DFT results

amorphous-phase InGaZnO₄, In atom (bonded to 5 O; 3.72 Å from the defect) at interstitial H (charge -1; as H on metal; nearest metals Ga at 1.7 Å, Zn at 1.8 Å, Ga at 2.9 Å, Zn at 2.9 Å and Ga at 3.2 Å)
functional: HSE06 on r²SCAN geometries
remark: such values missed their lab check, which had only other elements; a learned potential made the glass; usually not the lowest form at this charge
quadrupole coupling C_Q of ¹¹⁵In: 206 MHz